{"compound": "(010)-oriented Al5As4GaP2 surface", "space_group": "Cm", "system": "12.0 Å thick", "method": "HSE06@PBE", "ionization potential (IP) [eV]": 5.7}